DFT results

With HISS, we obtain for the Cl-decorated Si dangling-bond defect (two Si-Si back bonds, one Si-O back bond) close to the Si(001)-Al2O3 interface (0.6 Å deep in Si, interface 1, top Al2O3/Si(001) interface) (remark: one site in one model; the site was built around H, so may be tight; a lower structure may be missing; not checked against measurements) an energy of passivation with Cl2 molecules as the source or sink of atoms (E_F midway between the Si VBM and CBM, negative if exothermic) of -2.32 eV and a reaction energy for passivation by HCl with release of 1/2 H2 (E_F at Si mid-gap, negative = exothermic) of -1.30 eV.